Computed values

With r²SCAN on HSE06 geometries, we obtain for Ta replacing Hf neighboring Mg replacing Hf in ZrHfO4 (space group Pc) (polar orthorhombic phase, Hf and Zr in alternate (001) planes, charge -2, spin 1/2, about C1 symmetry, nucleus: Hf with 7 O at 2.04 to 2.27 Å, 3.8 Å from the atom with the most spin) (remark: hardly checked against measurements for such a metal; the isotropic part lacks core polarization) a Hf-177 isotropic HFCC of 1.76 MHz and a ¹⁷⁷Hf anisotropic hyperfine parameter b (A∥ = a + 2b) of 0.36 MHz. With DD-PBE0 on HSE06 geometries, we obtain for Al on Si's site next to P on Si's site in HfSiO4 (space group I41/amd) (charge +1, spin 1/2, about Cs symmetry, nucleus: Hf with 8 O at 2.10 to 2.33 Å, 2.33 Å from the atom with the most spin) (remark: the isotropic part lacks core polarization) a Hf-177 isotropic HFCC of -10.8 MHz and a ¹⁷⁷Hf anisotropic hyperfine parameter b (A∥ = a + 2b) of -0.54 MHz.